Simulation summary

Compound & Space group & Functional & Result \\
\hline
Cu3ZnO4 & P-1 & r2SCAN & computed least direct gap 0.61 eV \\
GeMoO$_{4}$ & P-1 & HSE06 & computed band gap 1.44 eV \\